Calculated properties

Q: What does HISS give for Cl interstitial defect in amorphous InGaZnO4 (site where the -1 charge state is a chloride anion, Cl coordinated to one In at 2.50 Å and two Ga at 2.58 and 2.68 Å, E_F at the conduction band edge, with respect to 1/2 Cl2) (remark: a learned potential made the glass; not checked against measurements; one site in one model; includes a lasting rearrangement of the glass)?
A: The E_f (q = -1) is -1.23 eV.

Q: What does optB88-vdW//rev-vdW-DF2 give for CH2CNC on CH-precovered Ru(0001) (7.9 CH/nm²) (supercell area of 1.02 nm²) (remark: the same calculation in rev-vdW-DF2 missed its lab check on clean surfaces; the layer rearranges into a lower form than its reference)?
A: The formation energy w.r.t. CH4(g) + NH3(g) + H2(g) is 4.15 eV and the adsorption energy relative to that on the clean surface (positive = destabilized) is 0.32 eV.

Q: What does optB88-vdW//rev-vdW-DF2 give for the AlH/Mo(110) adsorption system (remark: the same calculation in rev-vdW-DF2 missed its lab check; some starts fell apart, so it may be short-lived)?
A: The formation energy relative to Al(s) and H2(g) is -0.90 eV.

Task: estimate the rev-vdW-DF2 result for AlH(hfac) adsorbed on the Rh(111) surface (hfac: hexafluoroacetylacetonate) (remark: this method missed its lab check).
Answer: ΔE_f (vs. Al(s), H2O(g), CH4(g), HF(g), H2(g)) 5.49 eV